Computed values

Crystal	Symmetry	System	Method	Remark	ΔEf [eV atom⁻¹]
NiAg2Al3	P4/mmm	-	DFT (PBE)	-	-0.23
W3S4Se2	Cm	ultrathin sheet, 1 layer	PBE+D3(BJ)	-	-0.72
Si6GeC3Sn2	Cm	-	r2SCAN meta-GGA	-	0.36
Fe2CoPt2Mn3	C2/m	-	r2SCAN meta-GGA	doubtful: it includes the strain energy of another functional's geometry	-0.14
YAlIn2N4	Cmmm	-	DFT-LDA	doubtful: it includes the strain energy of another functional's geometry	-0.83
In2AlSb3	I-4m2	-	PET-OMAD-S (machine-learned potential)	-	-0.08
CuGaSTe	Pm	sheet, 1 layer	DFT-LDA	doubtful: it includes the strain energy of another functional's geometry	-0.12
TiNbRu2	Fm-3m	-	DFT (PBE)	-	-0.47
Li3PSeS3	Cm	-	PBE+D4	-	-0.94
GeLuScTiO6	R3	-	MACE-MPA-0 (machine-learned potential)	-	-3.03
ordered Ga1.5Al0.25In0.25O3	P1	-	r²SCAN+D3(BJ)	doubtful: it includes the strain energy of another functional's geometry	-2.17
MoW2O9	P-3m1	-	DFT (PBEsol)	-	-2.11
ordered GaP0.5As0.5	Pmn2_1	-	DFT-LDA	-	-0.37
In2AlP2As	P3m1	-	PET-OMAD-S+D3(BJ) (machine-learned potential)	-	-0.21
Cd6S3Te2Se	P31m	-	DFT (PBE)	-	-0.55
SbPbAsO6	P312	-	DFT (PBE)	-	-1.27